Simulation summary

In-site Co in GaInZnO4 (space group R3m) was studied in r²SCAN with HSE06 band edges (remark: less sure for a partly filled d or f shell; the host's gap may be too narrow; this method missed its lab check), where its trap level E_t − E_v (1+/0) equals 1.16 eV, its trap depth E_c − E_t (1+/0) equals 1.87 eV, its trap level E_t − E_v (0/1-) equals 2.62 eV and its trap depth E_c − E_t (0/1-) equals 0.40 eV.

Ga-site Fe next to Ga-site Sn in GaN (charge 0, spin 2, about Cs symmetry, nucleus: Ga with 4 N at 1.92 to 1.96 Å, 3.26 Å from the atom with the most spin, mean of 2 alike) was studied in DD-PBE0 on HSE06 geometries, where its C_Q(⁶⁹Ga) equals 6.26 MHz and its site spin magnetisation (Voronoi-cell integration) equals 0.004 electrons.

Ag on Al's site in Ga3AlP4 (space group P-43m) (an ordered alloy) was studied in HSE06 (remark: a charge may not be stable), where its maximum stable charge state, q_max equals 1 e.

The recoil ejection of SiF from the surface of F-modified H-Si(110) (originally one H on each top Si, 4.8 F/nm² in place of H) (T = 0 K, supercell area 1.25 nm², one trajectory following a 9.502 eV outward normal recoil of the whole SiF species, with its Si atom 1.29 Å deeper than the topmost atom and 3 Si–Si bonds to the surface) was studied in r²SCAN molecular dynamics, where its highest force resisting detachment of SiF from the surface equals 4.15 eV/Å, its distance risen by the SiF when the restoring force peaks equals 1.32 Å, its polar angle of the SiF flight direction upon escape from the surface equals 45 deg, its in-plane centre-of-mass kinetic energy of the SiF group as it comes free equals 0.43 eV, its E_kin (rot. + vib.) of the outgoing SiF as it escapes the surface equals 0.49 eV and its instantaneous kinetic energy of the substrate atoms as the SiF breaks clear equals 0.83 eV.

Ga on In's site next to a vacancy of In in bixbyite In2O3 (space group Ia-3) (on the In site with 6 O neighbours at a mean 2.19 Å and the In site with 6 O neighbours at a mean 2.19 Å, net spin 1 μB at charge 0 and 0 μB at charge -1) was studied in DD-r²SCAN (remark: the host also self-traps holes; such barriers missed their lab check, and real ones can be far lower), where its non-radiative hole-capture barrier by Marcus theory, starting from charge state -1 equals 0.22 eV.

Within r²SCAN+rVV10, CoCp2 adsorbed on fluorinated β-Ga2O3(010), with 2.9 terminal F and 8.7 bridging F per nm² (intact molecule, surface coverage 0.73 nm^-2) (remark: the surface is metastable, as it has a lower form; a bond of the surface opens) is found to have a Q_Bader(adsorbate), net of 0.48 e, a vacuum level shift upon adsorption of -1.65 eV and an absolute Hirshfeld spin moment of the adsorbate of 0.85 Bohr magnetons.

A Cl atom (bonded to 3 W of the surface) of the adsorbed product of the step TiCl4 → TiCl3* + Cl* on O(2×1)/W(110) with threefold-hollow adsorption at θ_O = 0.5 (surface coverage 0.88 nm⁻²) was studied in PBEsol ΔSCF on r²SCAN+rVV10 geometries (remark: its lab check passed, but had no case like this; the product may have lower forms), where its Cl 2p3/2 core-level binding energy relative to E_F (calibrated against one experimental peak) equals 199.15 eV.

One impact of a neutral 25 eV Kr atom on fluorinated monoclinic HfO2(-111), with 18.3 F per nm² (incident along the normal, on a line that passes 1.14 Å from F 1.0 Å above the top and 1.30 Å from Hf 0.5 Å below the top, slab at 0 K, depths below the host's highest atom, negative above it) was studied in r²SCAN molecular dynamics (remark: the total energy wasn't well conserved; one trajectory, not a mean), where its E_k(slab) after 1.3 fs equals 0.00 eV, its E_k(slab) after 9.8 fs equals 0.00 eV, its E_k(slab) after 18.4 fs equals 0.07 eV, its E_k(slab) after 27.1 fs equals 1.49 eV, its E_k(slab) after 38.7 fs equals 3.70 eV and its E_k(slab) after 52.8 fs equals 7.89 eV.